| Formula | Space group | System | Method | Result |
|---|---|---|---|---|
| Ti4SnS10 | C2/m | +3.6% biaxial strain in the (001) plane | r2SCAN+D3(BJ) | theoretical minimum direct band gap 0.587 eV |
| Co2 Si2 Zr1 | I4/mmm, No. 139 | -1% strain applied along the [100] axis | LDA | density of electronic states g(E) within roughly 0.2 eV on either side of the Fermi level 0.528 states/eV per atom |
| Al1 Au1 B4 | P6/mmm, No. 191 | - | MS2 | cell volume per atom 9.4 Å³/atom |
| Ni1 O1 Zr3 | Cmcm, No. 63 | +2.25% (010) biaxial strain | MACE-MPA-0 (machine-learned potential) | cell volume per atom 16.9 Å³/atom |